InF₃ (011̄2) surface, reaction In* + 3 F* + 2 CH3OH(g) → In vacancy + InF(OCH3)2(g) + 2 HF(g) at a top In atom (originally bonded to 6 F), 1.17 nm² cell by RPBE//r2SCAN+rVV10 (remark: r2SCAN+rVV10 missed its lab check on which materials etch) => overall reaction energy, normalised to the number of atoms removed 4.03 eV
w-GaN:B with B at 16.7% of cation sites, (0001) film at +2% biaxial strain, one quasi-random Ga40B8N48 cell, uniform polarization reversal through the layered hexagonal structure by LDA => spontaneous polarization Ps (half the switched charge along c) 139.7 μC/cm²
zinc-blende CdS (F-43m), interstitial Cl by r2SCAN with HSE06 band edges (remark: a lower state may be missing; such peaks were too low in GaN) => PL peak position for radiative hole capture by the -1 charge state 0.54 eV
hydroxylated monoclinic HfO₂(1̄11) with terminal and bridging OH densities of 2.3 and 2.3 nm⁻² respectively, band of the bend of OH bonded to two Hf (mixed with the Hf-O stretch of OH bonded to two Hf; the 2nd highest in wavenumber of 3 such; one mode per cell) at the reacting site before the step O-HfCl3* + H2O → O-HfCl2(OH)* + HCl (earlier: HfCl4 binds at O-H and loses Cl as HCl), 1.3 nm² cell by rev-vdW-DF2 (remark: not checked against measurements; less sure, as it couples to atoms that were held) => IR intensity per cell with the field normal to the surface 0.2 km/mol
hydroxylated bixbyite In₂O₃(111) slab carrying 3.4 bridge-bonded OH per nm², band of the O-H stretch of OH bonded to three In (one mode per cell) at the reacting site after the step O-H* + MoO2Cl2 → O-MoO2Cl* + HCl, 1.8 nm² cell by PBEsol (remark: not checked against measurements; noisy force constants; the product may have lower forms) => IR intensity per cell with the field normal to the surface 21 km/mol
w-AlN:(Mg,O) with Mg substituting 8.33% of cations and O substituting 8.33% of anions, stress-free, one quasi-random Al44Mg4N44O4 cell by r2SCAN+rVV10 (remark: this method missed its lab check) => thickness coupling coefficient kt² 8.2 %
surface reaction Al(CH₃CH(CH₂)CH₃)3Cl(ads) → Al(CH₃CH(CH₂)CH₃)3(ads) + Cl(ads) on IrAl(110) with mixed Al/Ir termination by r2SCAN+rVV10//rev-vdW-DF2 (remark: the same calculation in rev-vdW-DF2 missed its lab check; a bond is so stretched that an adsorbate may be little more than its pieces; the barrier may be far too high, as the path may not begin at the reactant's lowest pose; only an estimate, as no saddle converged) => ETS − EIS, with the adsorbed reactant as initial state 0.66 eV
clean CoSi₂(111) surface with Si–Co–Si trilayer termination, Co atom (in C4CoO4; bonded to 4 C, and to Si of the surface; Co-C 1.75 to 2.02 Å, Co-surface Si 2.28 Å) of reacted Co2(CO)8 (split into 2 × C4CoO4 (on Co and Si)), coverage 0.91 per nm² by PBEsol ΔSCF on r2SCAN+rVV10 geometries (remark: its lab check passed, but had no case like this; its calibration, in a metal, may not carry over; other products may be lower; less sure for a transition metal in a compound) => Fermi-referenced Co 2p3/2 XPS binding energy calibrated to a single measured peak 779.70 eV
α-cristobalite SiO₂ (101) with silanol number αOH = 4.9 nm⁻² (single silanols), C atom (in C6H17HfN2; bonded to 3 H and N; 3.2 Å above the adsorbate-free surface's top heavy atom) of the adsorbed product of the step O-Hf(NEtMe)3* + H2 → O-HfH(NEtMe)2* + HNEtMe (earlier: Hf(NEtMe)4 binds at O-H and loses NEtMe as HNEtMe), coverage 0.61 per nm² by PBEsol ΔSCF on r2SCAN+rVV10 geometries (remark: its lab check passed, but had no case like this; the product may have lower forms) => C 1s binding energy (referenced to the vacuum level of the adsorbate-free surface, calibrated to one measured line) 291.15 eV
gaseous MoCl2(OiPr)3 by PBE0-D3(BJ) => shortest Mo-Cl distance, centre to ligand 2.328 Å, r_max(Mo–Cl), central atom to ligand 2.404 Å, shortest Mo-O distance, centre to ligand 1.819 Å, r_max(Mo–O), central atom to ligand 1.843 Å, partial charge on the central Mo from IAO population analysis 1.58 e, net Bader charge on the Mo center 2.44 e
otherwise H-passivated Si(001)-2×1 surface, reaction GaCl3(g) → GaCl2* + Cl* (dissociative adsorption) at neighbouring atoms of two dimers in one row (bare Si and bare Si), 2.36 nm² cell by RPBE//r2SCAN+rVV10 (remark: not checked against measurements) => energy of reaction, from isolated reactants to product -2.26 eV
gas-phase DI channel e⁻ + BiF₄ → 2e⁻ + BiF₃⁺ + F by r2SCAN-D4//ωB97X-D3(BJ) (remark: not checked against measurements) => 0 K thermochemical limit for the reaction 13.43 eV
clean (110) surface of tungsten, reaction Si(OH)(OtBu)3 → C12H27O4Si* + H* (by C-H scission; Si(OH)(OtBu)3 = tris(tert-butoxy)(hydroxy)silane), 1.13 nm² cell, gas at 10 Pa by transition-state theory on r2SCAN+rVV10 (remark: this method missed its lab check on sticking probabilities; assumes that the H is carried off; crowded by its periodic images; the adsorbed molecule has a nearly broken bond; with estimated vibrations) => log₁₀ of the net reaction rate per surface site (s⁻¹) at 150 °C, side reactions ignored 4.2, log₁₀ of the net reaction rate per surface site (s⁻¹) at 250 °C, side reactions ignored 4.2, log₁₀ of the net reaction rate per surface site (s⁻¹) at 350 °C, side reactions ignored 4.1, log₁₀ of the net reaction rate per surface site (s⁻¹) at 450 °C, side reactions ignored 4.1
adsorbed CN on the (111) surface of rhodium, 1.01 nm² cell by rev-vdW-DF2 => average formation energy ΔE_form per adsorbed species at 9.9 adsorbates/nm², with gaseous CH₄, NH₃ and H₂ as references 2.85 eV, average formation energy ΔE_form per adsorbed species at 10.9 adsorbates/nm², with gaseous CH₄, NH₃ and H₂ as references 2.99 eV, average formation energy ΔE_form per adsorbed species at 12.9 adsorbates/nm², with gaseous CH₄, NH₃ and H₂ as references 3.24 eV, average formation energy ΔE_form per adsorbed species at 15.9 adsorbates/nm², with gaseous CH₄, NH₃ and H₂ as references 3.67 eV
clean (0001) surface of ruthenium, reaction Hf(NMe2)4 → C8H23HfN4* + H* (by C-H scission; Hf(NMe2)4 = tetrakis(dimethylamido)hafnium) at a full inhibitor layer of bis(dimethylamino)dimethylsilane (bound by SiMe2(NMe2)2 → SiC6H17N2* + ½ H2; 1.9 per nm²), 1.57 nm² cell, gas at 10 Pa by transition-state theory on optB88-vdW//r2SCAN+rVV10 (remark: not checked against measurements; assumes that the H is carried off; the inhibitors move aside, over an unknown barrier; with estimated vibrations) => log₁₀ of the net reaction rate per surface site (s⁻¹) at 150 °C, side reactions ignored -11.6, log₁₀ of the net reaction rate per surface site (s⁻¹) at 250 °C, side reactions ignored -10.7, log₁₀ of the net reaction rate per surface site (s⁻¹) at 350 °C, side reactions ignored -10.0
β-Ga2O3 (C2/m), Hg on Ga's site, in its lowest form at each charge by r2SCAN (remark: not checked against measurements) => transition level ε(0/1+) measured from the VBM 0.52 eV, ∂(ε(+1/0) − E_VBM)/∂P 11 meV/GPa, pressure coefficient of the energy separation from the (+1/0) level up to the CBM 34 meV/GPa
Mo(C6H6)2 adsorbed on bare β-Mo2N(001), coverage 0.69 per nm², intact by vdW-DF2 (remark: the same calculation in r2SCAN+rVV10 missed its lab check; partly dissociated, with a bond stretched by over 18%; the surface is metastable, as it has a lower form) => adsorption energy E_ads (negative = exothermic) -1.24 eV
rutile magnesium fluoride (P4₂/mnm), H_F by G0W0@r2SCAN + r2SCAN relaxation energies (remark: the host's gap may be too narrow; not converged with the cell's size; not checked against measurements) => transition level ε(0/2+) measured from the VBM 5.88 eV
two-atom system of uncharged Na and Os in free space, lowest electronic state found, head-on collision, by centre-of-mass energy by scalar-relativistic ωB97M-V (remark: not checked against measurements; lacks spin-orbit coupling, which matters here) => distance of closest approach at 1 eV 1.982 Å, distance of closest approach at 3 eV 1.810 Å, distance of closest approach at 10 eV 1.534 Å, distance of closest approach at 30 eV 1.268 Å, distance of closest approach at 100 eV 0.994 Å
an isolated pair of neutral S and Nb atoms, lowest electronic state found, classical scattering by the repulsive part of the potential, by centre-of-mass energy by scalar-relativistic MP2 (remark: not checked against measurements) => transport cross-section σtr at E = 100 eV 3.87 Å², transport cross-section σtr at E = 300 eV 2.37 Å², transport cross-section σtr at E = 1000 eV 1.17 Å², transport cross-section σtr at E = 3000 eV 0.562 Å²
bare Cu(111), octylphosphonic acid adsorbed, 1.48 nm² cell by r2SCAN+rVV10 (remark: crowded by its periodic images) => nearest-neighbor distance from the molecule's O to surface Cu 2.02 Å, sum of the Bader net atomic charges over the adsorbed molecule -0.09 e
gas-phase reaction Sn(NMe2)3(OH) → Sn(NMe2)3 + OH by a collision-limit estimate on PBE0-D3(BJ) (remark: not checked against measurements) => log10 of an upper bound on the high-pressure rate constant in s⁻¹ at 200 °C -20.0, log10 of an upper bound on the high-pressure rate constant in s⁻¹ at 300 °C -13.5, log10 of an upper bound on the high-pressure rate constant in s⁻¹ at 400 °C -8.9
Mo((CH3)3CN)2(N(CH3)2)2 adsorbed on Mo(321) precovered with 5.4 Al per nm², 1.67 nm² cell by rev-vdW-DF2 => max. C-N bond length (adsorbate) 1.51 Å
substitutional I (Si site, 2.6 Å deep) in Si-terminated RhSi(011) (MnP prototype), axes b < a < c by RPBE on rescaled rev-vdW-DF2 geometries (remark: the same calculation in rev-vdW-DF2 missed its lab check on pure metals) => I-for-Si substitutional energy with μ(I) = E(HI, gas) − ½E(H₂, gas) and μ(Si) = E(solid Si) per atom 3.98 eV